{"compound": "Lu₃GaO₆", "space_group": "R3̄", "system": "Pb-on-Ga substitution (site 2 of 2), on 1 of 4 sublattice sites", "method": "r²SCAN", "lattice constant a [Å]": 9.192, "lattice constant c [Å]": 10.87, "mean distance from the doped site to its 6 nearest neighbours [Å]": 2.270, "change in volume per atom [%]": 3.889}
{"compound": "Ge3Si", "space_group": "P-1", "system": "neutral H interstitial, 32-atom cell", "method": "TASK", "remark": "doubtful: the moment doesn't fit the electron count, so bands are partly filled on this k-mesh", "net spin moment of the cell [μB]": 0.833, "largest spin moment on one atom [μB]": 0.110}